Calculated properties

| Compound | Space group | System | Method | Remark | Result | experiment |
|---|---|---|---|---|---|---|
| cobalt metal | Fd-3m, #227 | (1 1 1) surface, 13.2 Å film | r2SCAN+rVV10 | - | density of states within about 0.2 eV of the Fermi energy 0.921 states/eV per atom; DOS spin polarization near EF -72.94 %; maximum site-projected spin moment 2.085 Bohr magnetons | - |
| ordered Ge0.5Si0.5O2 | Cmmm, #65 | (1 0 0) surface, 15.3 Å film | TPSS | - | electron affinity (EA) 4.9 eV | - |
| L12 FePt3 | Pm-3m, #221 | - | BLYP | - | density of states within about 0.4 eV of the Fermi energy 1.088 states/eV per atom; DOS spin polarization near EF -40.76 %; maximum site-projected spin moment 3.176 Bohr magnetons | ordered moment = 3.3 μB (Cu3Au type, for Fe, atomically ordered, neutron diffraction) |
| GaAl2PAs2 | P3m1, #156 | (11-20) surface, 5.9 Å film | PBE+D3(BJ) | - | valence band maximum below the vacuum level 5.3 eV | - |
| 1T-Li2MnO2 | - | - | PBE+U | - | maximum site-projected spin moment 4.493 Bohr magnetons | - |
| 3R-calcium disilicide | R-3m, #166 | (11-20) surface, 9.5 Å film | r²SCAN | - | WF 3.7 eV | - |
| alpha-cristobalite silicon dioxide | - | Sb_Si defect, 1 in 8 | GGA-PBEsol | doubtful | substitutional energy 6.2 eV | - |
| Nb | Im-3m | (111) surface, 4.8 Å film | optB88-vdW | - | density of states within about 0.2 eV of the Fermi energy 0.917 states/eV per atom | - |
| hcp yttrium | - | (10-11) surface, 10.9 Å film | GGA-PBE | - | density of states within about 0.2 eV of the Fermi energy 2.133 states/eV per atom | - |
| gallium monosulfide | R-3m, #166 | 2D sheet, 1 layer | LDA | - | valence band maximum below the vacuum level 6.3 eV | GaS (P63/mmc): ionisation energy = 6.5 eV |
| Be3La2As2P2 | Amm2, #38 | - | GGA-PBE | - | ρ_calc 4.098 g/cm^3; avg. NN distance rNN 2.351 Å; lattice parameter a 4.226 Å; b lattice parameter 7.618 Å; lattice parameter c 13.01 Å; avg. distance from P to its 2 NNs 2.164 Å | - |
| CuAsN2 | I-42d | (110) surface, 9.6 Å film | SCAN | - | WF 5.3 eV | - |